Calculated properties

AlPd3Sc2 (P-3m1, no. 164)
functional: r2SCAN
near-Fermi-level density of states (DOS, window half-width ≈ 0.4 eV): 0.524 states/eV per atom

hexagonal zirconium(II) oxide (10-11), 5.2-Å-thick slab
functional: r2SCAN
E_surf: 1.69 J/m2

Heusler Co2MnGa (Fm-3m), V substituting for Co, 1 in 16
functional: r2SCAN
remark: doubtful
near-Fermi-level density of states (DOS, window half-width ≈ 0.4 eV): 0.804 states/eV per atom
spin polarization near the Fermi level: -1.97 %
total spin magnetic moment of the cell: 32.79 μ_B
largest local spin magnetic moment μ_spin: 3.057 μ_B

CsIn5S8 (C2/m), neutral S vacancy (site 4 of 4), 28-atom cell
functional: r2SCAN
mean radial shift ⟨Δr⟩ of the defect's first neighbours (negative if inward): -0.228 Å
greatest distance moved by any host atom: 0.559 Å